Simulation summary

CsYHgBr6 in P312, at 3 GPa by PET-OMAD-S+D3(BJ) (machine-learned potential) -> volume per atom 31.8 Å³/atom
SrCd2As2O8 in R-3 by PBEsol -> elastic stiffness c44 32.39 GPa, highest Γ-point phonon frequency of the simulation cell 848.1 cm^-1, Hill-averaged Poisson ratio 0.382, polycrystalline longitudinal elastic wave velocity vl 4.508 km/s, vt (polycrystal) 1.968 km/s, Debye temperature ΘD from the average sound velocity 283.6 K
LuAl2N3 in Imm2 by PBEsol -> calculated energy band gap 2.13 eV
LaNiIn2Si in Imm2 by PBEsol -> density of states N(E) averaged over approximately EF ± 0.2 eV 0.283 states/eV per atom